DFT results

Co2AgCu (space group I4/mmm), Pd substituting for Cu, 1 in 9 by PBEsol → substitution energy -0.22 eV
Pt4CuAl3 (space group C2/m), Sn substituting for Al (next to 4 Al and 8 Pt), 1 in 12 by PET-OMat-S (machine-learned potential) → substitution energy 2.35 eV